Simulation summary

tetragonal In₃AgHf₄ (space group I4/mmm) by PBEsol -> energy of formation -0.20 eV per atom
RbCuCoTe2 (space group I-4m2), on the lattice of RbCuMnTe2 by PBEsol -> density of states within about 0.2 eV of the Fermi level 0.930 states/eV per atom, spin polarisation near the Fermi level -51.11 %, largest spin moment on one atom 1.648 μB
tetragonal BiFeCu (space group P4/nmm), -0.8% uniaxial strain along [001] by PET-OMat-S (machine-learned potential) -> volume 17.8 Å³ per atom
rhombohedral CaSbO₃ (space group R-3), +4.5% shear strain between [11-20] and [0001] by PBE0 -> theoretical band gap 3.18 eV
hexagonal InZr₆Si (space group P-6m2) by HSE06 -> theoretical band gap 0.00 eV
tetragonal Ir₅NiCr₂ (space group I4/mmm) by r²SCAN -> net moment 0.37 μB per atom
WFe2AuN (space group P4/mmm), on the lattice of CrFe2AuN by mBEEF -> net moment 1.02 μB per atom
GeCl3F3Si (space group C2/m), at 2 GPa by rVV10 -> mean electron mass 0.76 electron masses
Hf2MnFeIr2Al2 (space group P-4m2) by r²SCAN+rVV10 -> net moment 0.58 μB per atom
Sb5Ga3N4As4 (space group R3m) by GAM (remark: doubtful: it includes the strain energy of another functional's geometry) -> energy of formation 0.43 eV per atom
rhombohedral Zn₂Be₂MgS₅ (space group R3m) by PBEsol -> energy of formation -0.98 eV per atom
rhombohedral RhCr (space group R-3m) by PBEsol (remark: not the ground state; doubtful) -> volume 12.6 Å³ per atom
monoclinic Ti₂Ga₂O₇ (space group C2/m) by DD-r²SCANH -> theoretical smallest direct gap 5.726 eV
orthorhombic PtNa₂S₂ (space group Immm), -1.6% uniaxial strain along [010] by HSE06 (remark: doubtful) -> mean electron mass 0.41 electron masses
orthorhombic InAg₆Mg₅ (space group Immm) by PET-MAD-S 1.6 (machine-learned potential) -> bulk modulus 67 GPa
trigonal ordered Ta₀.₅Nb₀.₅WCo₄ (space group P3m1) by PET-OMat-S (machine-learned potential) -> volume 12.3 Å³ per atom
ZnSb2SeSCl2 (space group Cm) by PBEsol -> extinction coefficient at 193 nm 1.714
Cd3HgS4 (space group R3m) by r²SCAN -> volume 25.6 Å³ per atom
stannite-type SnZnAg₂S₄, at 1.5 GPa by HSE06 -> lattice constant a 5.460 Å, lattice constant c 12.14 Å, density 4.844 g/cm³, mean distance to the nearest neighbour 2.405 Å, shortest distance from Sn to its first shell of neighbours 2.403 Å, longest distance from Sn to its first shell of neighbours 2.403 Å [lab value: SnZnAg2S4 (pirquitasite, I-4) at ambient pressure: density 4.822 g/cm³ (calculated from X-ray cell, X-ray diffraction); SnZnAg2S4 (pirquitasite, stannite type, I-42m) at ambient pressure: a = 5.786, c = 10.829 Å]
γ-Sn₂Bi₂O₇, +1% biaxial strain in the (110) plane by HLE16 (remark: doubtful) -> hole mass (harmonic mean over directions) 4.549 m_e
rhombohedral ordered SnS₀.₅Te₀.₅ (space group R-3m) by rev-vdW-DF2 -> energy relative to the Amm2 structure -48.39 meV/atom
Mg2TeCl2 (space group P-3m1) by r²SCAN+D3(BJ) -> elastic Debye temperature 267.4 K
tetragonal Pd₅Ir₃ (space group P4/mmm) by SevenNet-l3i5 (machine-learned potential) -> energy of formation 0.11 eV per atom
trigonal In₄P (space group P-3m1) by LDA -> density of states within about 0.2 eV of the Fermi level 0.288 states/eV per atom